Simulation summary

r2SCAN+rVV10 gives the etch step (*N)SiF3 + PF3(g) → *N(PF2) + SiF4(g) (PF3 breaking the last Si-N back bond; once the site has reacted with 2 HF) on β-Si3N4(0001) with 6.0 NH2 and 6.0 NH per nm² (1.50 nm² cell) (remark: not checked against measurements; a better way to the gas may need less) an energy required to desorb the volatile reaction product of 0.31 eV.
HSE06-D3(BJ)//r2SCAN+rVV10 gives the etch step (*Ge)GeBr3 → *GeBr + GeBr2(g) (GeBr2 leaving; once the site has reacted with 2 Br2) on Ge(100)(2×1) with two Br atoms per dimer (one on each Ge) (1.28 nm² cell) (remark: r2SCAN+rVV10 missed its lab check on desorption; includes the strain of a crowded layer; may include the relief of strain in an etched pit; other bonds change too) an energy required to desorb the volatile reaction product of 0.66 eV.
RPBE//r2SCAN+rVV10 predicts that the ligand transfer Cl* + Sn(acac)2 → acac* + SnCl(acac), which hands acac to a top Zn atom (originally bonded to 4 Cl) on δ-ZnCl2 (100) slab (1.82 nm² cell) (remark: not checked against measurements; includes a rearrangement after desorption; the product has a lower form) has an energy of the desorbed gaseous product relative to its adsorbed state of -1.25 eV.
r2SCAN+rVV10 gives the reaction NH3(g) + C2H5* → NH2* + C2H6(g) (exchange with a surface group; the molecule's H atom bonds to the surface group's C atom, and the rest of the molecule stays on the surface) at a surface In atom on otherwise H-terminated InN(0001) (H on three top atoms in four, a neighbouring In bears H, 1.30 nm² cell) (remark: not checked against measurements; includes a rearrangement after desorption) an energy needed to release the adsorbed product into the gas phase of -0.13 eV.
r2SCAN+rVV10 predicts that the etch step (*O)2Si(OH)2 + HF(g) + H2O(g) → (*O)SiF(OH)2 + *OH + H2O(g) (HF breaking the Si-O back bond, with H2O as the proton's relay) on a-SiO2 with 4.1 OH/nm² (at a site where one Si atom starts bonded to O at 1.60, O at 1.63, O at 1.64, O at 1.64 Å, 1.45 nm² cell) (remark: not checked against measurements; a better way to the gas may need less; one patch of a glass that a learned potential made; one site of one small amorphous model; the surface is metastable, as it has a lower form) has an energy of the desorbed gaseous product relative to its adsorbed state of 0.67 eV.
ωB97M-V//r2SCAN+rVV10 gives the etch step *OH + *OH → *O + H2O(g) (H2O forming from OH and a neighbouring OH; once the site has reacted with 2 HF) on clean (-111)-oriented slab of monoclinic ZrO2 (1.33 nm² cell) (remark: not checked against measurements; a better way to the gas may need less) an energy of the desorbed gaseous product relative to its adsorbed state of 1.84 eV.